Computed values

At the r2SCAN on r2SCAN+rVV10 geometries level, a surface Ru atom (bonded to 9 Ru, and to O of the adsorbate; level with the adsorbate-free surface's top heavy atom; one of 2 alike) beside intact adsorbed SO2 on uncovered (0001) face of ruthenium (at a coverage of 0.99/nm²) shows a Bader charge on Ru in the ground state of 0.21 e and a q_Bader(Ru) with the core hole (hole charge included) of -0.10 e.